DFT results

| Formula | System | Theory | r(H–C) for the bond being formed [Å] | BO_Mayer(H–C) of the forming bond |
|---|---|---|---|---|
| the transition state of the gas-phase reaction Hf(CH3)2Cp2 + Si(OH)(CH3)(OSiH3)2 → Hf(OSi(CH3)(OSiH3)2)(CH3)Cp2 + CH4 | singlet path; second reactant: a molecular model of a silanol beside a methyl; surface modeled: a low-k organosilicate | ωB97X-D3(BJ) | 1.57 | 0.29 |
| transition state of the gas-phase protolysis Ru(C2H5)Cp(CO)2 + CH3OH → Ru(CH3O)Cp(CO)2 + C2H6 | on the singlet surface | ωB97X-D3(BJ) | 1.30 | 0.53 |